DFT results

crystal; case; functional; remark; result
Ga₂O₃ in the amorphous state; Ga atom (bonded to 4 O at 1.79 to 1.91 Å), defect-free quenched configuration #6; LAK on r2SCAN geometries; "such values missed their lab check; a learned potential made the glass; the sign means little, as η is near 1"; quadrupole coupling C_Q of ⁷¹Ga -19.8 MHz
a-InGaZnO (In:Ga:Zn = 1:1:4); "Ga atom (bonded to 4 O; 3.60 Å from the defect) at an O vacancy (charge +2; the missing O was bonded to 2 In and 2 Zn; nearest metals Zn at 2.2 Å, Zn at 2.2 Å, Ga at 2.7 Å, In at 2.8 Å and In at 2.9 Å)"; LAK on r2SCAN geometries; "such values missed their lab check; a learned potential made the glass"; quadrupole coupling C_Q of ⁷¹Ga -28.2 MHz
In-Ga-O in the amorphous phase (In:Ga at. ratio 1:5); "Ga atom (bonded to 5 O; 2.33 Å from the defect) at interstitial H (charge -1; as a hydroxyl; nearest metals Ga at 2.3 Å, Ga at 2.8 Å, Ga at 2.8 Å, Ga at 2.8 Å and Ga at 3.2 Å)"; r2SCAN; "such values missed their lab check; a learned potential made the glass; the structure isn't a minimum in HSE06; metals trap two of the electrons, and in HSE06 such forms are almost never as stable as charge +1"; "quadrupole coupling C_Q of ⁷¹Ga -16.3 MHz; field-gradient asymmetry η 0.79"
amorphous In-Ga oxide (In:Ga = 1:2); "Ga atom (bonded to 4 O; to 5 O without the defect; 3.21 Å from the defect) at interstitial H (charge -1; as H on metal; nearest metals Ga at 1.7 Å, In at 1.9 Å, Ga at 3.1 Å, Ga at 3.2 Å and In at 3.2 Å)"; LAK on r2SCAN geometries; "such values missed their lab check; a learned potential made the glass; usually not the lowest form at this charge; includes a lasting rearrangement of the glass"; quadrupole coupling C_Q of ⁷¹Ga -13.1 MHz
a-InGaZnO (In:Ga:Zn = 1:4:1); "Ga atom (bonded to 5 O; 3.22 Å from the defect) at interstitial H (charge -1; as H on metal; nearest metals Ga at 1.8 Å, In at 1.9 Å, Ga at 2.2 Å, Ga at 3.2 Å and Ga at 3.3 Å)"; r2SCAN; "such values missed their lab check; a learned potential made the glass; usually not the lowest form at this charge; includes a lasting rearrangement of the glass"; "quadrupole coupling C_Q of ⁷¹Ga -15.0 MHz; field-gradient asymmetry η 0.52"
Ga-Zn-O in the amorphous phase (Ga:Zn at. ratio 1:2); "Ga atom (with a share of the trapped electrons; neighbours O at 1.89, 1.89 and 2.06 Å; nearest metal Zn at 2.52 Å; 1.95 Å from the defect) at an O vacancy (charge 0; the missing O was bonded to 2 Ga and 1 Zn; nearest metals Zn at 1.5 Å, Ga at 1.9 Å, Ga at 2.4 Å, Zn at 3.2 Å and Zn at 3.4 Å)"; HSE06 on r2SCAN geometries; "such values missed their lab check; a learned potential made the glass"; "quadrupole coupling C_Q of ⁷¹Ga 28.1 MHz; field-gradient asymmetry η 0.82"
Ga-Zn-O in the amorphous phase (Ga:Zn at. ratio 5:1); "Ga atom (bonded to 5 O; 3.49 Å from the defect) at an O vacancy holding one H (charge +1; as H on metal; the missing O was bonded to 3 Ga and 1 Zn; nearest metals Ga at 1.7 Å, Ga at 2.1 Å, Ga at 2.3 Å, Zn at 2.8 Å and Ga at 3.5 Å)"; LAK on r2SCAN geometries; "such values missed their lab check; a learned potential made the glass"; quadrupole coupling C_Q of ⁷¹Ga -12.8 MHz
Ga-Zn-O in the amorphous phase (Ga:Zn at. ratio 1:1); "Ga atom (bonded to 5 O; 3.26 Å from the defect) at interstitial H (charge -1; as H on metal; nearest metals Zn at 1.7 Å, Zn at 1.7 Å, Zn at 3.2 Å, Ga at 3.3 Å and Ga at 3.3 Å)"; LAK on r2SCAN geometries; "such values missed their lab check; a learned potential made the glass; usually not the lowest form at this charge"; quadrupole coupling C_Q of ⁷¹Ga -13.7 MHz
Ga-Zn-O in the amorphous phase (Ga:Zn at. ratio 2:1); "Ga atom (bonded to 5 O; to 4 O without the defect; 3.75 Å from the defect) at an O vacancy (charge +2; the missing O was bonded to 2 Ga and 1 Zn; nearest metals Ga at 1.8 Å, Zn at 2.3 Å, Ga at 2.4 Å, Ga at 3.1 Å and Ga at 3.1 Å)"; HSE06 on r2SCAN geometries; "such values missed their lab check; a learned potential made the glass"; quadrupole coupling C_Q of ⁷¹Ga 10.3 MHz
a-InGaZnO (In:Ga:Zn = 2:3:1); "Ga atom (bonded to 5 O; 2.40 Å from the defect) at interstitial H (charge -1; as a hydroxyl; nearest metals Ga at 2.4 Å, Ga at 2.5 Å, In at 2.6 Å, Ga at 2.7 Å and In at 2.9 Å)"; r2SCAN; "such values missed their lab check; a learned potential made the glass; it may ionize in a larger cell; metals trap two of the electrons, and in HSE06 such forms are almost never as stable as charge +1"; "quadrupole coupling C_Q of ⁷¹Ga -21.4 MHz; field-gradient asymmetry η 0.42"
amorphous In-Ga-Zn oxide (In:Ga:Zn = 1:2:1); "Ga atom (bonded to 4 O; 3.21 Å from the defect) at an O vacancy holding two H (charge +2; as one H on metal and a hydroxyl; the missing O was bonded to 2 In, 1 Ga and 1 Zn; nearest metals Zn at 2.0 Å, In at 2.2 Å, In at 2.3 Å, Ga at 2.5 Å and In at 3.4 Å)"; r2SCAN; "such values missed their lab check; a learned potential made the glass"; "quadrupole coupling C_Q of ⁷¹Ga 13.7 MHz; field-gradient asymmetry η 0.46"
amorphous In-Ga-Zn oxide (In:Ga:Zn = 2:1:3); "Ga atom (bonded to 5 O; to 4 O without the defect; 3.69 Å from the defect) at interstitial H (charge -1; as a hydroxyl; nearest metals Zn at 2.3 Å, In at 2.5 Å, Zn at 2.6 Å, In at 2.8 Å and In at 2.8 Å)"; r2SCAN; "such values missed their lab check; a learned potential made the glass; it may ionize in a larger cell; metals trap two of the electrons, and in HSE06 such forms are almost never as stable as charge +1"; "quadrupole coupling C_Q of ⁷¹Ga 13.7 MHz; field-gradient asymmetry η 0.81"
In-Ga-O in the amorphous phase (In:Ga at. ratio 2:1); Ga atom (bonded to 4 O at 1.83 to 1.89 Å), defect-free quenched configuration #7; LAK on r2SCAN geometries; "such values missed their lab check; a learned potential made the glass; the sign means little, as η is near 1"; quadrupole coupling C_Q of ⁷¹Ga 13.5 MHz
a-InGaZnO (In:Ga:Zn = 3:2:1); "Ga atom (bonded to 4 O; 3.35 Å from the defect) at an O vacancy (charge 0; the missing O was bonded to 2 In and 1 Ga; nearest metals In at 1.7 Å, In at 1.9 Å, Ga at 2.6 Å, Ga at 3.1 Å and Ga at 3.4 Å)"; HSE06 on r2SCAN geometries; "such values missed their lab check; a learned potential made the glass"; quadrupole coupling C_Q of ⁷¹Ga -23.8 MHz